Computed values

Zn₂Hg₂CdTe₅ (100) surface (#119), film thickness 4.5 Å by vdW-DF3-opt2 (remark: doubtful: it includes the strain energy of another functional's geometry) → surface energy per unit area 0.27 J m-2
BiPd₄As₃ (010) surface (#44), film thickness 12.0 Å by HSE06 (remark: doubtful: it includes the strain energy of another functional's geometry) → surface energy per unit area 0.95 J m-2